Computed values

At the RPBE-D3//r2SCAN+rVV10 level, COS on amorphous SiO2 with 4.1 OH/nm² (molecularly adsorbed at 0.69 per nm²) (remark: the same calculation in r2SCAN+rVV10 missed its lab check; one small patch, and a learned potential made the glass; the surface is metastable, as it has a lower form) shows an adsorption energy (negative if bound) of -0.44 eV.